DFT results

Formula; Space group; Theory; Electron mass (at 10° from [01−1]) [m_e]; Electron mass (at 16° from [011]) [m_e]; Electron mass (at 9° from a) [m_e]
AlSb2Se2Cl4; P-1; r2SCAN+rVV10; 1.1; 1.3; 2.4